At the r2SCAN+rVV10 level, the reaction N-Zr(NEtMe)3* + NH3 + NH3 → N-Zr(NH2)(NEtMe)2* + HNEtMe + NH3 (co-reactant's ligand exchange; following N-H* + Zr(NEtMe)4 → N-Zr(NEtMe)3* + HNEtMe; the grafted Zr is bonded to one NH and one NH2 of the surface) on β-Si3N4(0001) surface with 6.0 NH2/nm² and 6.0 NH/nm² (computational cell spanning 1.50 nm^2) (remark: charges from the smooth valence density) shows a Bader charge of the reacting Zr atom at the transition state of 2.42 e.